DFT results

Si dangling bond (backed by three O) with added H near the interface of SiO2 on Si(110), a-SiO2 side of interface 2, d = 4.3 Å by HSE06 (remark: one site in one model; a lower structure may be missing; this method missed its lab check) -> passivation reaction energy (negative if exothermic) exchanging atoms with H2 molecules (Fermi level at mid-gap of Si) -1.70 eV
O vacancy with 2 added H near the a-SiO2/a-InGaZnO4 interface (model 2), a-InGaZnO4 side of interface 2, d = 0.5 Å by HISS (remark: one site in one model; the defect moves or rebonds away from this site; a lower structure may be missing; the passivant doesn't stay bonded at the defect; a nearby site is lower; a lower state of another sort isn't counted; includes a wider rearrangement of the stack; an unsure charge correction; not checked against measurements) -> passivation reaction energy (negative if exothermic) exchanging atoms with H2 molecules (Fermi level at mid-gap of amorphous InGaZnO4) -2.75 eV
O-deficient site (V_O) with 2 H added, close to the a-Al2O3/a-InGaZnO4 interface, a-InGaZnO4 side of interface 2, d = 6.6 Å by r2SCAN (remark: one site in one model; a lower structure may be missing; the passivant doesn't stay bonded at the defect; a nearby site is lower; a lower state of another sort isn't counted; an unsure charge correction; not checked against measurements) -> passivation reaction energy (negative if exothermic) exchanging atoms with H2 molecules (Fermi level at mid-gap of amorphous InGaZnO4) -2.77 eV